formula	symmetry	functional	static permittivity
NaLiZnBr₄	Pna2₁, No. 33	r2SCAN+rVV10	4.7
Rb₂Ti₂O₅	C2/m, No. 12	HSE06	11.3